Calculated properties

SnCdSeTe in P4mm, #99 by HISS -> calculated band gap 0.00 eV